r2SCAN meta-GGA run on Sr8O7(O2) (R-3m), (11-26) surface finished: surface energy = 0.78 J/m²
r2SCAN meta-GGA run on Al7In5S18 (0 1 1) (P1) finished: surface energy = 0.49 J/m²
r2SCAN+rVV10 run on RbS2Y (10-17) (R-3m) finished: surface energy = 0.58 J/m²
r2SCAN meta-GGA run on SrBeF4 (I41/amd), (310) surface finished: surface energy = 0.50 J/m²
r2SCAN meta-GGA run on AlIn3P4 (1 0 0) (P-43m) finished: surface energy = 1.03 J/m²
r2SCAN meta-GGA run on Al10Si2Sr3 (2 2 -1) (C2/m) finished: surface energy = 0.71 J/m²
r2SCAN meta-GGA run on RhPd3ZnIn3 (P4/nmm), (201) surface finished: surface energy = 1.10 J/m²
r2SCAN meta-GGA run on CdMg2Te3 (1 3 -3) (Cc) finished: surface energy = 0.35 J/m²
r2SCAN meta-GGA run on AlCaGaN4Si (11-22) (P3_1) (remark: may be polar) finished: surface energy = 2.24 J/m²
r2SCAN+rVV10 run on GaHfSb (0 0 1) (P4/nmm) finished: surface energy = 0.78 J/m²
r2SCAN meta-GGA run on Ca9Ru2O9 (I4/mmm), (001) surface finished: surface energy = 0.75 J/m²
r2SCAN meta-GGA run on LiAg2VO4 (I-42m), (112) surface finished: surface energy = 0.54 J/m²
r2SCAN meta-GGA run on CoCu2In3 (0 2 1) (Cmmm) finished: surface energy = 1.12 J/m²
r2SCAN meta-GGA run on Ca5O4Te (P21/m), (10-2) surface finished: surface energy = 0.47 J/m²
r2SCAN meta-GGA run on AuTiW2 (2 1 1) (P4_2/mmc) finished: surface energy = 2.46 J/m²
r2SCAN+rVV10 run on Sr3MgZnAs2Se2 (R3m), (11-20) surface finished: surface energy = 0.89 J/m²